| formula | symmetry | case | theory | remark | result |
|---|---|---|---|---|---|
| Nb2N (niobium subnitride) | P-31m | Ti impurity, chemical potentials bounded by the elemental phases or spontaneous vacancy formation, competing compounds not considered | DFT-r2SCAN | not checked against measurements | equilibrium interstitial diffusion activation energy Q in the Nb-rich limit, measured from its lowest-energy site 7.38 eV; equilibrium interstitial diffusion activation energy Q in the N-rich limit, measured from its lowest-energy site 8.96 eV |
| NbN | P-6m2 | dissolved Mn, rich limits set by the pure elements or spontaneous vacancies, ignoring other compounds | optB86b-vdW on r²SCAN geometries | not checked against measurements | equilibrium interstitial diffusion activation energy Q in the Nb-rich limit, measured from its lowest-energy site 7.09 eV; equilibrium interstitial diffusion activation energy Q in the N-rich limit, measured from its lowest-energy site 9.76 eV |
| RuSi | Pm-3m | dissolved Ga, rich limits set by the pure elements or spontaneous vacancies, ignoring other compounds | DFT-r2SCAN | not checked against measurements; this route is in doubt | equilibrium interstitial diffusion activation energy Q in the Ru-rich limit, measured from its lowest-energy site 8.26 eV; equilibrium interstitial diffusion activation energy Q in the Si-rich limit, measured from its lowest-energy site 7.99 eV |
| NbSi2 (niobium disilicide) | P6_222 | Ga impurity, chemical potentials bounded by the elemental phases or spontaneous vacancy formation, competing compounds not considered | RPBE on r²SCAN geometries | not checked against measurements | equilibrium interstitial diffusion activation energy Q in the Nb-rich limit, measured from its lowest-energy site 4.49 eV; equilibrium interstitial diffusion activation energy Q in the Si-rich limit, measured from its lowest-energy site 3.70 eV |
| TaN | P-62m | dissolved In, rich limits set by the pure elements or spontaneous vacancies, ignoring other compounds | DFT-r2SCAN | not checked against measurements; may not be converged with the cell's size; this route is in doubt | equilibrium interstitial diffusion activation energy Q in the Ta-rich limit, measured from its lowest-energy site 10.81 eV; equilibrium interstitial diffusion activation energy Q in the N-rich limit, measured from its lowest-energy site 13.51 eV |
| RhSi | Pnma | dissolved Fe, rich limits set by the pure elements or spontaneous vacancies, ignoring other compounds | DFT-r2SCAN | not checked against measurements | equilibrium interstitial diffusion activation energy Q in the Rh-rich limit, measured from its lowest-energy site 2.73 eV; equilibrium interstitial diffusion activation energy Q in the Si-rich limit, measured from its lowest-energy site 3.88 eV |
| MoC (molybdenum monocarbide) | P-6m2 | Cd impurity, chemical potentials bounded by the elemental phases or spontaneous vacancy formation, competing compounds not considered | RPBE on r²SCAN geometries | not checked against measurements | equilibrium interstitial diffusion activation energy Q in the Mo-rich limit, measured from its lowest-energy site 8.35 eV; equilibrium interstitial diffusion activation energy Q in the C-rich limit, measured from its lowest-energy site 8.72 eV |